DFT results

| crystal | symmetry | system | theory | remark | equilibrium activation enthalpy of vacancy-assisted diffusion, with its most stable site as the zero of energy [eV] |
|---|---|---|---|---|---|
| Hf | P6_3/mmc, #194 | solute Zr atoms | RPBE on r2SCAN geometries | the same calculation in r2SCAN missed its lab check on differences between solutes | 3.20 |